Computed values

[r²SCAN] interstitial O near the interface of SiO2 on the polar faces of 4H-SiC, 2.0 Å into the amorphous SiO2 from interface 2, the C face, (000-1), of 4H-SiC against SiO2, bonded to 1 O + 1 Si at charge 0, bonded to 2 Si at charge -2 (remark: one site in one model; its rebonding leaves an atom further out short of a bond; its depth differs with its charge; the same calculation in HSE06 missed its lab check): thermodynamic transition level ε(0/-1) relative to the 4H-SiC valence band maximum = 0.50 eV